Simulation summary

ScAl2N3 [Imm2] was studied in r2SCAN, where its E_form equals -1.66 eV atom⁻¹.
Al5PAs3Sb [Imm2] was studied in SCAN+rVV10, where its E_form equals -0.50 eV atom⁻¹.
Within r2SCAN+rVV10, YIn2GaN4 [Pmm2] is found to have an E_form of -0.62 eV atom⁻¹.
FeC2N2Se2 [C2/m] was studied in r2SCAN+rVV10 (remark: not the ground state), where its E_form equals 0.21 eV atom⁻¹.
Mo3IrAgAl3 [P3m1] was studied in HSE06 (remark: doubtful: it includes the strain energy of another functional's geometry), where its E_form equals -0.05 eV atom⁻¹.
Within PBEsol, Hg3ZnSeTe3 [Pm] is found to have an E_form of -0.21 eV atom⁻¹.
AgAuCuSbSe4 [I-4] was studied in PET-MAD-S 1.6 (machine-learned potential), where its E_form equals -0.08 eV atom⁻¹.
Cu2SiS3 [Imm2] was studied in MS1 (remark: doubtful: it includes the strain energy of another functional's geometry), where its E_form equals -0.39 eV atom⁻¹.
rhombohedral LaGaO3 [R-3c] was studied in HSE06, where its E_form equals -2.80 eV atom⁻¹.
Within SevenNet-l3i5 (machine-learned potential), Rb2CuAuO4 [Amm2] is found to have an E_form of -0.90 eV atom⁻¹.
Within r2SCAN, Rh2CuAl4 [P4/mmm] is found to have an E_form of -0.70 eV atom⁻¹.
Within HSE06, Ta4Pt [R-3m] is found to have an E_form of -0.22 eV atom⁻¹.